We ran r2SCAN+rVV10 on PbBiO₂F (No. 156) and found that its shortest Bi–O bond length is 2.15 Å, its shortest Pb–O bond length is 2.39 Å and its shortest Bi–F bond length is 2.65 Å.
We ran r2SCAN on the Ti-Co-Zn compound TiCo₄Zn (No. 216) and found that its nearest-neighbour spacing d(Co–Co) is 2.34 Å, its shortest Co–Zn bond length is 2.75 Å and its shortest Ti–Co bond length is 2.75 Å.
When La4PTe3 (I4/mmm) is calculated with r2SCAN+rVV10, the shortest La–P bond length is 2.92 Å and the shortest La–Te bond length is 3.18 Å.
We ran r2SCAN+U on Mn₈O₁₃F₃ (No. 1) and found that its shortest Mn–O bond length is 1.82 Å and its shortest Mn–F bond length is 1.95 Å.
We ran r2SCAN on La₃Ir₄Si₄ (lanthanum iridium silicide) (No. 71) and found that its nearest-neighbour spacing d(Si–Si) is 2.41 Å, its shortest Ir–Si bond length is 2.43 Å, its shortest La–Ir bond length is 3.14 Å and its shortest La–Si bond length is 3.16 Å.
We ran r2SCAN on Pt3Ag2 (P-3m1) and found that its nearest-neighbour spacing d(Ag–Ag) is 2.77 Å and its nearest-neighbour spacing d(Pt–Pt) is 2.77 Å.
We ran r2SCAN+rVV10 on Ba₂ScCl₇ (barium scandium chloride) (No. 14) and found that its shortest Sc–Cl bond length is 2.42 Å and its shortest Ba–Cl bond length is 2.98 Å.
When Mg₅Ti₁₃O₃₀ (magnesium titanium oxide) (No. 8) is calculated with r2SCAN+U, the shortest Ti–O bond length is 1.80 Å and the shortest Mg–O bond length is 1.98 Å.
We ran r2SCAN on Cd₄Be₃Si₃O₁₂Te (No. 218) and found that its shortest Be–O bond length is 1.63 Å, its shortest Si–O bond length is 1.63 Å, its shortest Cd–O bond length is 2.22 Å and its shortest Cd–Te bond length is 2.76 Å.
When YPdPt2Ga2 (P-3m1) is calculated with r2SCAN, the shortest Pt–Ga bond length is 2.51 Å, the shortest Pd–Ga bond length is 2.78 Å and the shortest Y–Pt bond length is 3.07 Å.
When Tl₂TcBrCl₆ (No. 1) is calculated with r2SCAN+rVV10, the shortest Tc–Cl bond length is 2.34 Å, the shortest Tl–Br bond length is 2.77 Å and the shortest Tl–Cl bond length is 2.89 Å.
When BiScCr₂O₆ (bismuth scandium chromium oxide) (No. 146) is calculated with r2SCAN+U, the shortest Cr–O bond length is 1.96 Å, the shortest Sc–O bond length is 2.13 Å and the shortest Bi–O bond length is 2.31 Å.
We ran r2SCAN on Ca₅Ga₂As (calcium gallium arsenide) (No. 140) and found that its nearest-neighbour spacing d(Ga–Ga) is 2.52 Å, its shortest Ca–Ga bond length is 3.10 Å and its shortest Ca–As bond length is 3.27 Å.
We ran r2SCAN+rVV10 on CsNaAsH (No. 156) and found that its shortest As–H bond length is 1.54 Å, its shortest Na–As bond length is 3.00 Å and its shortest Cs–H bond length is 3.14 Å.
We ran r2SCAN on RbY(SeO₄)₂ (No. 164) and found that its shortest Se–O bond length is 1.61 Å, its shortest Y–O bond length is 2.23 Å and its shortest Rb–O bond length is 3.14 Å.
When the La-In-Sn compound La₅In₂Sn (No. 140) is calculated with r2SCAN, the nearest-neighbour spacing d(In–In) is 3.16 Å, the shortest La–In bond length is 3.30 Å and the shortest La–Sn bond length is 3.39 Å.
We ran r2SCAN+rVV10 on C₁₂H₈Cl₂N₄Pd (No. 14) and found that its shortest C–H bond length is 1.08 Å, its shortest C–N bond length is 1.16 Å, its nearest-neighbour spacing d(C–C) is 1.38 Å, its shortest Pd–N bond length is 2.01 Å and its shortest Pd–Cl bond length is 2.32 Å.
We ran r2SCAN on Yb2SnTaO6 (C2/m) and found that its shortest Ta–O bond length is 1.98 Å, its shortest Yb–O bond length is 2.19 Å and its shortest Sn–O bond length is 2.34 Å.
We ran r2SCAN on the La-Sc-Pt-Zn compound LaScPt₂Zn (No. 119) and found that its shortest Pt–Zn bond length is 2.68 Å, its shortest Sc–Pt bond length is 2.68 Å and its shortest La–Pt bond length is 3.21 Å.
When K₂LiScCl₆ (potassium lithium scandium chloride) (No. 14) is calculated with r2SCAN+rVV10, the shortest Sc–Cl bond length is 2.48 Å, the shortest Li–Cl bond length is 2.54 Å and the shortest K–Cl bond length is 3.12 Å.
We ran r2SCAN+rVV10 on BaZnSe2 (P42/m) and found that its shortest Zn–Se bond length is 2.49 Å and its shortest Ba–Se bond length is 3.22 Å.
When MnAlGe (Cm) is calculated with r2SCAN, the shortest Mn–Ge bond length is 2.63 Å and the shortest Mn–Al bond length is 2.66 Å.
We ran r2SCAN+U on NaV₂O₄ (sodium vanadium oxide) (No. 15) and found that its shortest V–O bond length is 1.89 Å and its shortest Na–O bond length is 2.33 Å.
We ran r2SCAN on LiSn (P2/m) and found that its nearest-neighbour spacing d(Sn–Sn) is 2.98 Å and its shortest Li–Sn bond length is 2.99 Å.